At the r2SCAN molecular dynamics level, the recoil ejection of HfBr from the surface of monoclinic HfO₂(-111) with a hydroxylated surface of 2.3 μ1-OH and 2.3 bridging OH per nm², in which 3.1 OH per nm² were replaced by Br (outward-normal kick to the whole HfBr group incl. shared ligands, 5 Hf-O, 1 Hf-Br and 1 Br-Hf bonds to the surface, Hf 2.05 Å below the highest atom, 1.31 nm² cell, 0 K, one trajectory, 23.82 eV recoil, departing fragment = kicked atoms plus ligands that stayed on them, minus any that broke away) shows a rise of the departing fragment (at 13.3 fs) of 0.55 Å, a rise of the departing fragment (at 25.3 fs) of 1.02 Å, a rise of the departing fragment (at 38.8 fs) of 1.51 Å, a rise of the departing fragment (at 55.3 fs) of 2.04 Å, a rise of the departing fragment (at 73.3 fs) of 2.54 Å and a rise of the departing fragment (at 94.3 fs) of 3.01 Å.
According to r2SCAN molecular dynamics, the recoil ejection of SiI from the surface of H-terminated Si(111) (initially one H per surface Si) with 5.2 H atoms per nm² replaced by I (kick along the outward normal to the group SiI as a whole, which has 3 Si-Si bonds to the surface and whose Si lies 2.45 Å below the highest atom, 1.15 nm² cell at 0 K, one trajectory after a recoil of 29.17 eV, the departing fragment being the kicked atoms with any ligands that hung on them, less any that have broken away) has a rise of the departing fragment (at 64.91 fs) of 3.55 Å, a rise of the departing fragment (at 74.87 fs) of 4.05 Å and a rise of the departing fragment (at 124.79 fs) of 4.54 Å.
According to r2SCAN molecular dynamics, the recoil ejection of GaF from the surface of rearranged form of amorphous InGaZnO4 with OH, then modified (added HF: 0.9 per nm²) (kick along the outward normal to the group GaF as a whole, which has 4 Ga-O bonds to the surface and whose Ga lies 1.70 Å below the highest atom, 1.16 nm² cell at 0 K, one trajectory after a recoil of 13.96 eV, the departing fragment being the kicked atoms with any ligands that hung on them, less any that have broken away) (remark: a learned potential made the glass) has a rise of the departing fragment (at 95.8 fs) of 3.51 Å, a rise of the departing fragment (at 122.51 fs) of 4.02 Å, a rise of the departing fragment (at 148.01 fs) of 4.53 Å, a rise of the departing fragment (at 170.51 fs) of 5.01 Å and a rise of the departing fragment (at 196.01 fs) of 5.51 Å.
According to r2SCAN molecular dynamics, the recoil ejection of Si(NH2) from the surface of amorphous Si₃N₄ with NH₂ and NH (rearranged configuration) (centre-of-mass kick of 15.18 eV on Si(NH₂) along the outward normal, anchored by 3 Si-N bonds, Si 2.25 Å under the highest atom, 1.16 nm² cell, 0 K, one trajectory, fragment defined as the kicked atoms plus attached ligands, excluding any that came off) (remark: a learned potential made the glass) has a rise of the departing fragment (at 6.63 fs) of 0.52 Å, a rise of the departing fragment (at 14.79 fs) of 1.06 Å, a rise of the departing fragment (at 24.56 fs) of 1.51 Å, a rise of the departing fragment (at 43.01 fs) of 2.02 Å, a rise of the departing fragment (at 70.24 fs) of 2.52 Å and a rise of the departing fragment (at 97.23 fs) of 3.02 Å.